First-principles data

| formula | case | theory | remark | hole–dopant scattering potential (rms matrix element × cell volume) for states 0.40 Å⁻¹ apart and 0.08 eV from the band edge [eV Å³] |
|---|---|---|---|---|
| heavily Sn-doped GaN (P6₃mc) at a doping level of 6.1×10²⁰ cm⁻³ (1.39% of N replaced) | periodic array of neutral dopants, at the undoped r2SCAN lattice, no spin-orbit coupling | DFT-r2SCAN | not checked against measurements | 67 |